Calculated properties

WMoN2 (P-3m1)
functional: optB88-vdW
softest optical mode frequency at q = 0 (negative if unstable): 130.3 cm^-1

As3Ga2AlN6 (Cm)
functional: SevenNet-l3i5+D3(BJ) (machine-learned potential)
Voigt–Reuss–Hill shear modulus: 40.01 GPa
Hill-averaged Young's modulus: 105.1 GPa
ν (Hill average): 0.314
aggregate compressional wave velocity VP: 5.460 km/s
aggregate shear-wave velocity VS: 2.844 km/s
θD^el: 399.9 K